{"compound": "a regular Si-Si bond with added H and F near the interface of Si4O5N2 on Si(001)", "system": "1.0 Å into the Si from interface 1", "method": "HISS", "remark": "one site in one model; not checked against measurements", "passivation energy relative to free H and F atoms (positive for binding), charge state +2 unchanged [eV]": 8.59, "passivation energy relative to free H and F atoms (positive for binding), charge state 0 unchanged [eV]": 7.16, "binding energy (positive if bound) relative to a free H atom and a free F atom (Fermi level at the VBM of Si) [eV]": 7.50, "binding energy (positive if bound) relative to a free H atom and a free F atom (Fermi level at mid-gap of Si) [eV]": 7.16, "binding energy (positive if bound) relative to a free H atom and a free F atom (Fermi level at the CBM of Si) [eV]": 7.16}
{"compound": "O vacancy with added H and F near the interface of monoclinic HfO2(001) on amorphous SiO2", "system": "interface 1, 0.7 Å deep in the monoclinic HfO2", "method": "HSE", "remark": "one site in one model; not checked against measurements", "passivation energy relative to free H and F atoms (positive for binding), charge state +2 unchanged [eV]": 8.14, "passivation energy relative to free H and F atoms (positive for binding), charge state +1 unchanged [eV]": 6.96, "passivation energy relative to free H and F atoms (positive for binding), charge state 0 unchanged [eV]": 9.29, "binding energy (positive if bound) relative to a free H atom and a free F atom (Fermi level at the VBM of monoclinic HfO2) [eV]": 8.14, "binding energy (positive if bound) relative to a free H atom and a free F atom (Fermi level at mid-gap of monoclinic HfO2) [eV]": 8.14, "binding energy (positive if bound) relative to a free H atom and a free F atom (Fermi level at the CBM of monoclinic HfO2) [eV]": 9.29}